DFT results

Ru$_{3}$W$_{4}$Ta (space group No. 123)
functional: PW91
DOS within ~0.2 eV of E$_{F}$: 0.918 states/eV per atom

HgRb$_{2}$F$_{4}$ (space group No. 139), at 1.5 GPa
functional: DFT (r2SCAN)
calculated electronic band gap: 2.27 eV